Calculated properties

* HZO (HfZrO₄) in Pc, Hᵢ-W_Hf, an ordered alloy: PBE0 (remark: some electrons of W_Hf–H_i(-3) may be the host's own; some electrons of W_Hf–H_i(-5) may be the host's own; W_Hf–H_i(-5) may not be converged; the host may rearrange around W_Hf–H_i(-5)) transition level above valence band (-3/-5) 5.69 eV